DFT results

PET-OMat-S (machine-learned potential) run on Pd2AsTe3 in P-3m1 finished: stiffness matrix element C11 = 74.81 GPa, stiffness matrix element C12 = 55.51 GPa, stiffness matrix element C13 = 25.83 GPa, stiffness matrix element C33 = 47.22 GPa, stiffness matrix element C44 = -11.80 GPa
PBEsol run on NbSTe in F-43m (remark: doubtful: the cell is unstable against strain in DFT) finished: stiffness matrix element C11 = 17.52 GPa, stiffness matrix element C12 = 57.19 GPa, stiffness matrix element C44 = -15.25 GPa
PET-OMAD-S (machine-learned potential) run on AgBiSiSe4 in I-4 (remark: doubtful: the cell is unstable against strain in DFT) finished: stiffness matrix element C11 = 45.26 GPa, stiffness matrix element C12 = 35.75 GPa, stiffness matrix element C13 = 21.28 GPa, stiffness matrix element C33 = 29.60 GPa, stiffness matrix element C44 = -8.33 GPa
LDA run on Pb2In2S3Po2 in P-3m1 (remark: doubtful: the cell is unstable against strain in DFT) finished: stiffness matrix element C11 = 41.74 GPa, stiffness matrix element C12 = 45.37 GPa, stiffness matrix element C13 = 25.29 GPa, stiffness matrix element C33 = 47.91 GPa, stiffness matrix element C44 = 6.06 GPa
SevenNet-0 (machine-learned potential) run on W3Pt2 in P63/mmc (remark: doubtful: the cell is unstable against strain in DFT) finished: stiffness matrix element C11 = 232.3 GPa, stiffness matrix element C12 = 282.6 GPa, stiffness matrix element C13 = 258.9 GPa, stiffness matrix element C33 = 378.4 GPa, stiffness matrix element C44 = 78.51 GPa
N12 run on Na2ScH5 in P4/mmm (remark: doubtful: the cell is unstable against strain in DFT) finished: stiffness matrix element C11 = 40.18 GPa, stiffness matrix element C12 = 1.59 GPa, stiffness matrix element C13 = 2.29 GPa, stiffness matrix element C33 = 86.84 GPa, stiffness matrix element C44 = -6.70 GPa
rev-vdW-DF2 run on alpha-carbon monoxide finished: stiffness matrix element C11 = 2.56 GPa, stiffness matrix element C12 = 3.90 GPa, stiffness matrix element C44 = 2.45 GPa; vs lab value: C11 2.41 GPa (α, 61 K, ultrasonic), C12 1.44 GPa (α, 61 K, ultrasonic)
MACE-MPA-0 (machine-learned potential) run on Ni13CoIr2 in P4/mmm (remark: doubtful: the cell is unstable against strain in DFT) finished: stiffness matrix element C11 = 163.6 GPa, stiffness matrix element C12 = 245.6 GPa, stiffness matrix element C13 = 209.4 GPa, stiffness matrix element C33 = 286.6 GPa, stiffness matrix element C44 = 144.9 GPa
HSE12 run on LaFe2Zn2C in P4/mmm (remark: doubtful: the cell is unstable against strain in DFT) finished: stiffness matrix element C11 = 7.43 GPa, stiffness matrix element C12 = 127.8 GPa, stiffness matrix element C13 = 58.75 GPa, stiffness matrix element C33 = 189.3 GPa, stiffness matrix element C44 = 70.75 GPa
SevenNet-l3i5 (machine-learned potential) run on AuPF6 in Fm-3m finished: stiffness matrix element C11 = 25.80 GPa, stiffness matrix element C12 = 32.48 GPa, stiffness matrix element C44 = 0.66 GPa
PBEsol run on BiWN3 in R3c (remark: doubtful: the cell is unstable against strain in DFT) finished: stiffness matrix element C11 = 324.2 GPa, stiffness matrix element C12 = 154.9 GPa, stiffness matrix element C13 = 74.07 GPa, stiffness matrix element C33 = 180.9 GPa, stiffness matrix element C44 = -75.24 GPa
rVV10 run on CFN in I4mm finished: stiffness matrix element C11 = 10.61 GPa, stiffness matrix element C12 = 10.42 GPa, stiffness matrix element C13 = 2.93 GPa, stiffness matrix element C33 = 33.43 GPa, stiffness matrix element C44 = 0.18 GPa
r²SCAN run on Sc3Ni2Cd in P4/mmm (remark: doubtful) finished: stiffness matrix element C11 = 133.9 GPa, stiffness matrix element C12 = 78.15 GPa
PET-OMat-S (machine-learned potential) run on BaMnAs in P4/nmm, P = 4.5 GPa finished: stiffness matrix element C11 = 121.1 GPa, stiffness matrix element C12 = 54.01 GPa, stiffness matrix element C13 = 50.97 GPa, stiffness matrix element C33 = 95.07 GPa, stiffness matrix element C44 = -2.54 GPa
PET-OMat-S (machine-learned potential) run on AlIrLi2 in I4/mmm finished: stiffness matrix element C11 = 99.27 GPa, stiffness matrix element C12 = 144.4 GPa, stiffness matrix element C13 = 50.31 GPa, stiffness matrix element C33 = 91.31 GPa, stiffness matrix element C44 = 35.10 GPa
SevenNet-l3i5 (machine-learned potential) run on MoPd3Si2 in P4/mmm finished: stiffness matrix element C11 = 194.4 GPa, stiffness matrix element C12 = 147.8 GPa, stiffness matrix element C13 = 163.2 GPa, stiffness matrix element C33 = 187.2 GPa, stiffness matrix element C44 = -35.75 GPa